First-principles data

orthorhombic BaO$_{6}$SnSrTi (Pmmm, no. 47) by DFT-LDA -> formation energy -3.04 eV/atom
monoclinic Pb$_{3}$Se$_{2}$Te (C2/c, no. 15) by PET-OMAD-S (machine-learned potential) -> formation energy -0.47 eV/atom